Computed values

When a silver-on-indium substitution (AgIn) in ordered In0.75Al0.25As (P-43m) (ordered phase of the alloy) is calculated with r²SCAN+rVV10, the nearest-neighbor Ag-As distance (charge state -1) is 2.55 angstrom, the distance of the Ag atom from the lattice site, charge -1 is 0.01 angstrom, the nearest-neighbor Ag-As distance (charge state -2) is 2.55 angstrom and the distance of the Ag atom from the lattice site, charge -2 is 0.02 angstrom.